First-principles data

rhombohedral lanthanum aluminium oxide(11-20) surface, 5.4 Å slab; PBEsol; E_vac − E_VBM 5.87 eV
Al2PAs (space group Pmn21), (100) surface, 7.9 Å film; LDA; E_vac − E_VBM 5.75 eV
LiCaN (space group Pnma), (010) surface, 5.4 Å film; r2SCAN; E_vac − E_VBM 3.32 eV
indium mononitride(10-10) surface, 9.2 Å slab; PBEsol; E_vac − E_VBM 5.19 eV
cadmium dichloride (space group R-3m, rhombohedral), isolated sheet, 1L; PBE+D3(BJ); E_vac − E_VBM 7.96 eV
Cd2Zn3S4Se(11-20) surface (space group R3m, rhombohedral), 7.9 Å slab; LDA; E_vac − E_VBM 6.02 eV
double perovskite barium yttrium niobate(110) surface, 12.0 Å slab; PBE; E_vac − E_VBM 5.22 eV
beta-trisilicon tetranitride(0001) surface, 7.3 Å slab; PBEsol; E_vac − E_VBM 5.81 eV
BiSb3Se4Te2 (space group Pm, monoclinic), isolated sheet, 1L; HSE06@PBE; E_vac − E_VBM 5.77 eV
Zn2SO(110) surface (space group P4/mmm, tetragonal), 4.7 Å slab; revPBE; E_vac − E_VBM 5.55 eV
HfSiC2(11-20) surface (space group R3m, rhombohedral), 8.3 Å slab; PBE; E_vac − E_VBM 3.75 eV
CdHgSTe(11-20) surface (space group P3m1, trigonal), 6.5 Å slab; PBEsol; E_vac − E_VBM 5.49 eV
MgHgSe2 (space group R3m), (11-20) surface, 10.7 Å film; HSE06@PBE; E_vac − E_VBM 6.21 eV
Ga2AlP3(100) surface (space group I-4m2, tetragonal), 5.8 Å slab; PBE; E_vac − E_VBM 5.51 eV
GeBiSbTe4 (space group R3m, rhombohedral), isolated sheet, 1L; LDA; E_vac − E_VBM 5.31 eV
Ga3As2Sb(100) surface (space group Imm2, orthorhombic), 6.2 Å slab; PBEsol; E_vac − E_VBM 4.88 eV